Simulation summary

| Formula | System | Theory | Remark | Result |
|---|---|---|---|---|
| wurtzite Al0.75Sc0.25N alloyed with In at 8.33% of the cation sites | zero stress, one Al32Sc12In4N48 SQS supercell, best unconstrained minimum-energy path found for switching 48 f.u. | r2SCAN+rVV10 | - | volume per cation site (at the transition state) 23.52 Å³; c/a ratio (at the transition state) 1.556; calculated band gap (at the transition state) 3.19 eV |
| amorphous indium-zinc oxide (1:3 In:Zn) | Zn atom (bonded to 4 O at 1.90 to 2.05 Å) (the higher in coupling of 2 such), quenched structure 3, no defects | HSE06 on r2SCAN geometries | such values missed their lab check; a learned potential made the glass; the sign means little, as η is near 1 | quadrupole coupling C_Q of ⁶⁷Zn -16.9 MHz |